{"formula": "Th2BCl2", "sg": "R-3m", "xc": "r2SCAN+rVV10", "bulk modulus B [GPa]": 39}
{"formula": "Pb2P2S6", "sg": "P2_1/c, #14", "xc": "r²SCAN", "G [GPa]": 16, "Young's modulus of elasticity [GPa]": 41}
{"formula": "tetragonal KSbF6", "sg": "P4_2/mcm, #132", "xc": "r²SCAN", "mass per unit volume [g/cc]": 3.43, "energy above the lowest-energy combination of other phases [meV per atom]": -241, "E_coh [eV per atom]": 3.82, "expt.": "KSbF6 (cubic, Ia-3): density 3.457 g/cm³"}
{"formula": "NbNaTe2", "sg": "P6_3/mmc, #194", "xc": "r²SCAN", "calculated bandgap energy [eV]": 0.62}
{"formula": "AlMg2GeAs3Te", "sg": "P2_1, #4", "xc": "HSE", "calculated minimum vertical gap between the valence and conduction bands [eV]": 1.13, "mass per unit volume [g/cc]": 3.96, "energy above the lowest-energy combination of other phases [meV per atom]": 79}
{"formula": "Nb4ZnS8", "sg": "P6_3mc, #186", "xc": "r²SCAN", "calculated bandgap energy [eV]": 0.00}
{"formula": "CoMn2Ge", "sg": "Imm2, #44", "xc": "r²SCAN", "mean atomic volume [A^3/atom]": 13.1}
{"formula": "TiCs4O4", "sg": "P2_1/c, #14", "xc": "r²SCAN", "mass per unit volume [g/cc]": 4.79, "energy above the lowest-energy combination of other phases [meV per atom]": -33, "E_coh [eV per atom]": 4.30}
{"formula": "Ag2BiCuAl4O12", "sg": "P-1", "xc": "r²SCAN", "remark": "the magnetic order is undecided", "maximum local magnetic moment [Bohr magnetons]": 1.03, "net magnetization [T]": 0.12, "energy gain of the FM state over the most stable alternative spin configuration [meV per magnetic atom]": 0.0}
{"formula": "CaHg3Cd3O7HCl", "sg": "C2/m, #12", "xc": "r2SCAN+rVV10", "mean atomic volume [A^3/atom]": 15.5}
{"formula": "Sn2YRbO6", "sg": "P2_1/c, #14", "xc": "r2SCAN+rVV10", "G [GPa]": 51, "Young's modulus of elasticity [GPa]": 133}
{"formula": "In2SiF6", "sg": "Fm-3m, #225", "xc": "HSE", "calculated minimum vertical gap between the valence and conduction bands [eV]": 4.69, "calculated band gap with SOC [eV]": 4.67}
{"formula": "Na2Li2ZnTeO6", "sg": "Fddd", "xc": "HSE", "enthalpy of formation [eV per atom]": -1.61}
{"formula": "V2C", "sg": "P-3m1", "case": "(01-12) surface", "xc": "r²SCAN", "specific surface energy [J m⁻²]": 2.90}
{"formula": "Zr5Hf2B4N4", "sg": "R-3m, #166", "xc": "GGA-PBEsol", "net magnetic moment μ [μB/atom]": 0.00}
{"formula": "Ta2O5", "sg": "C2/m, #12", "xc": "r2SCAN, with faces that a learned potential relaxed and DFT didn't", "energy of formation of a 5 nm nanocrystal based on surface slabs optimised with an ML potential instead of DFT [eV per atom]": -2.925}